Formula & System & Theory & C 2p component of the MO hosting the attached electron after geometry relaxation of the anion [%] & Ir 5d component of the MO hosting the attached electron after geometry relaxation of the anion [%] & Root-mean-square orbital radius r_rms of the excess electron (relaxed anion) [Å] \\
\hline
gaseous IrCp2 & name: bis(cyclopentadienyl)iridium & ωB97M-V//ωB97X-D3(BJ) & 49 & 43 & 2.1 \\